[B2GP-PLYP-D3(BJ)//ωB97X-D3(BJ)] gas-phase dissociative ionization e⁻ + RhCp(PF3) → Rh(PF3) + Cp⁺ + 2 e⁻ (remark: not checked against measurements; a ground state's spin is unsure): thermodynamic threshold (T = 0 K) = 11.33 eV
[PBE0-D3(BJ)//ωB97X-D3(BJ)] gas-phase dissociative electron attachment e⁻ + TaCl3(OtBu) → TaCl2(OtBu) + Cl⁻ (remark: not checked against measurements): thermodynamic threshold (T = 0 K) = 0.85 eV
[ωB97M-V//ωB97X-D3(BJ)] the gas-phase dissociative electron attachment e⁻ + In(NCO) → In⁻ + NCO (remark: not checked against measurements; an atom's spin-orbit lowering may be too small): thermodynamic threshold (T = 0 K) = 3.89 eV
[B2GP-PLYP-D3(BJ)//ωB97X-D3(BJ)] gas-phase ion-pair formation e⁻ + Hf(NMe2)2(OiPr) → Hf(NMe2)(OiPr)⁺ + NMe2⁻ + e⁻ (remark: not checked against measurements): thermodynamic threshold (T = 0 K) = 9.04 eV
[r²SCAN-D4//ωB97X-D3(BJ)] gas-phase dissociative ionization e⁻ + InMe(NEtMe) → In(NEtMe) + CH3⁺ + 2 e⁻ (remark: not checked against measurements): thermodynamic threshold (T = 0 K) = 10.90 eV
[r²SCAN-D4//ωB97X-D3(BJ)] SnH + Cl⁻ channel of DEA to gaseous SnHCl (remark: not checked against measurements): thermodynamic threshold (T = 0 K) = 0.31 eV
[r²SCAN-D4//ωB97X-D3(BJ)] the gas-phase dissociative electron attachment e⁻ + SiBr(NMe2)2 → Si(NMe2)2 + Br⁻ (remark: not checked against measurements): thermodynamic threshold (T = 0 K) = -0.80 eV
[r²SCAN-D4//ωB97X-D3(BJ)] the gas-phase dissociative electron attachment e⁻ + AlH(NEtMe2) → AlH⁻ + NEtMe2 (remark: not checked against measurements): thermodynamic threshold (T = 0 K) = 0.38 eV
[ωB97M-V//ωB97X-D3(BJ)] gas-phase dissociative ionization e⁻ + HfCl3(NHMe) → HfCl3 + NHMe⁺ (rearranged) + 2 e⁻ (remark: not checked against measurements): thermodynamic threshold (T = 0 K) = 10.36 eV
[CCSD(T)//ωB97X-D3(BJ)] gas-phase dissociative electron attachment e⁻ + SnHMe2 → SnHMe⁻ + CH3 (remark: not checked against measurements): thermodynamic threshold (T = 0 K) = 0.73 eV
[CCSD(T)//ωB97X-D3(BJ)] dissociative electron ionisation of an isolated GeFBr molecule into GeF⁺, atomic bromine and 2 outgoing electrons (remark: not checked against measurements): thermodynamic threshold (T = 0 K) = 11.05 eV
[B2GP-PLYP-D3(BJ)//ωB97X-D3(BJ)] loss of neutral SH on electron ionization of gas-phase V(SH) to leave V⁺ and 2 free electrons (remark: not checked against measurements): thermodynamic threshold (T = 0 K) = 9.66 eV